Computed values

the reaction CH3CHC(O)CHC* + O* → CH3CC(O)CHC* + OH* on Ru(0001) by harmonic transition-state theory on RPBE//rev-vdW-DF2 => base-10 logarithm of the per-site forward rate constant in s⁻¹ at 200 °C and unit coverages -4.5, base-10 logarithm of the per-site forward rate constant in s⁻¹ at 300 °C and unit coverages -1.3, base-10 logarithm of the per-site forward rate constant in s⁻¹ at 400 °C and unit coverages 0.9, log₁₀(k_−1/s⁻¹), reverse step, per site with θ = 1 for each reacting adsorbate, T = 300 °C 3.8